Calculations on neutral Sb(Al) in AlAsInSb (Pmm2) (supercell of 32 atoms) with HSE06 yield a net μ_spin per cell of 0.000 μ_B and a maximum atom-resolved spin moment of 0.000 μ_B.
Calculations on Bi(Si) in orthorhombic zinc silicon nitride (substituted fraction x = 1/8) with PBE+D3(BJ) yield a net μ_spin per cell of 1 μ_B and a maximum atom-resolved spin moment of 0.265 μ_B.
Calculations on Cl(O) (site 2 of 2) in Au₄CaO₈Sr (I4̄) (dopant: Cl, 6.25%) with PBEsol (remark: doubtful: the moment doesn't fit the electron count, so bands are partly filled on this k-mesh) yield a net μ_spin per cell of 0.811 μ_B and a maximum atom-resolved spin moment of 0.167 μ_B.
Calculations on a neutral Co vacancy in spinel CoCr2O4 (Fd-3m) (28-atom cell) with LDA yield a net μ_spin per cell of 13 μ_B and a maximum atom-resolved spin moment of 2.488 μ_B.
Calculations on Nb(Mo) (next to 6 Se) in Mo₂SSe₃ (P3m1) (dopant: Nb, 25%) with r2SCAN+D3(BJ) (remark: doubtful: the moment doesn't fit the electron count, so bands are partly filled on this k-mesh) yield a net μ_spin per cell of 0.756 μ_B and a maximum atom-resolved spin moment of 0.490 μ_B.
Calculations on Al substituting for Pb in PbSi2N4 (I-42d) (1 in 4) with LAK yield a net μ_spin per cell of 1 μ_B and a maximum atom-resolved spin moment of 0.069 μ_B.
Calculations on P(C) in a sheet of C (carbon) (substituted fraction x = 1/32) with PBE+D3(BJ) yield a net μ_spin per cell of 0.996 μ_B and a maximum atom-resolved spin moment of 0.052 μ_B.
With LDA, we obtain for neutral v(Pb) in PbS₂Zn (P6₃mc) (supercell of 32 atoms) a net μ_spin per cell of 0.001 μ_B and a maximum atom-resolved spin moment of 0.000 μ_B.
With revPBE, we obtain for N(O) in ZrO₂ (zirconium(IV) oxide) (Ccce) (25% N-doped, under -3.6% (110) epitaxial strain) a net μ_spin per cell of 0.976 μ_B and a maximum atom-resolved spin moment of 0.489 μ_B.
With PBEsol, we obtain for Sr(Na) in monoclinic caustic soda (P2₁/m) (substituted fraction x = 1/16) (remark: doubtful: the cell isn't fully relaxed) a net μ_spin per cell of 0.090 μ_B and a maximum atom-resolved spin moment of 0.001 μ_B.
With PBE+D3(BJ), we obtain for neutral v(Ga) (6-fold site) in β-gallium sesquioxide (supercell of 30 atoms) a net μ_spin per cell of 3 μ_B and a maximum atom-resolved spin moment of 0.549 μ_B.
With PBE, we obtain for Bi(Se) (site 3 of 4) in MoSe₈W₃ (Pmm2) (substituted fraction x = 1/16) (remark: doubtful: the moment doesn't fit the electron count, so bands are partly filled on this k-mesh) a net μ_spin per cell of 0.714 μ_B and a maximum atom-resolved spin moment of 0.198 μ_B.